Computed values

Calculations on a neutral Co-site vacancy (next to 8 Co, 1 Mo and 3 Ta) in intermetallic Ta2MoCo9 [P-3m1] (36-atom cell, μ_i = μ_i(pure element)) with DFT (PBEsol) yield a defect formation energy of 2.19 eV.